Calculated properties

| Compound | Space group | Method | Formation energy [eV per atom] |
|---|---|---|---|
| Mg$_{6}$Y$_{3}$ScCo$_{4}$ | Cm, No. 8 | HSE06 | 0.0 |